Q: What does HSE06 give for Ga on Sb's site next to a vacancy of Sb in zinc-blende GaSb (F-43m) (in its lowest form at each charge) (remark: a charge isn't stable at this strain; not checked against measurements)?
A: The transition level above the valence band top at -2% biaxial strain in the (001) plane in the most favourable orientation (0/-1) is -0.068 eV, the transition level above the valence band top at +2% biaxial strain in the (001) plane in the most favourable orientation (0/-1) is -0.104 eV, the transition level above the valence band top at -1% strain under uniaxial stress along [110] in the most favourable orientation (0/-1) is -0.041 eV and the transition level above the valence band top at +1% strain under uniaxial stress along [110] in the most favourable orientation (0/-1) is -0.011 eV.